Calculated properties

formula	space group	case	functional	result
tetragonal Co₂Ni₃Cu	P4/mmm	(100)-oriented surface, top layer half a plane of Ni, then Co₂Cu	DFT (r2SCAN)	outer atoms move out from slab middle (Ni) -0.11 Å
orthorhombic BaAu₂SiSe₄	I222	(001)-oriented surface, top layer Au, then 2 Se	r2SCAN+rVV10	outer atoms move out from slab middle (Au) 0.02 Å
orthorhombic Sr₄Ca₃Sn₃N₂	Cmmm	(010)-oriented surface, top layer Sn, then Sr	DFT (r2SCAN)	outer atoms move out from slab middle (Sn) -0.59 Å
SrSi2	P4332	(100) surface, ending in Si over Sr	DFT (r2SCAN)	outer atoms move out from slab middle (Si) -0.10 Å
orthorhombic Ni₂FeO₂(BO₃)	Pbam	(201)-oriented surface, top layer half a plane of Ni, then 5 O	r2SCAN+U	outer atoms move out from slab middle (Ni) -0.35 Å
monoclinic BaAgAuBi₂	P2₁/m	(100)-oriented surface, top layer Au, then Ba	r2SCAN+rVV10	outer atoms move out from slab middle (Au) -0.41 Å
monoclinic C₅H₈O₅Zn	P2₁/c	(100)-oriented surface, top layer H, then H	r2SCAN+rVV10	outer atoms move out from slab middle (H) -0.01 Å
orthorhombic Al₂GeO₅	Cmcm	(010)-oriented surface, top layer 2 O, then 2 Al	DFT (r2SCAN)	outer atoms move out from slab middle (O) 0.09 Å